Calculated properties

* O-covered Mo(110) (0.50 ML, threefold sites, 2×1), surface Mo atom (bonded to H, 2 O and 10 Mo, and to As of the adsorbate; 1.0 Å below the adsorbate-free surface's top heavy atom) beside reacted AsH3 (split into AsH (on Mo) and 2 × H (on Mo)), coverage 0.89 per nm²: PBEsol ΔSCF on r2SCAN+rVV10 geometries (remark: its lab check passed, but had no case like this; other products may be lower) Mo 3d5/2 BE (vs. E$_{F}$, one-point calibration to experiment) 228.30 eV, Mo 3d5/2 binding energy shift relative to the substrate peak 0.40 eV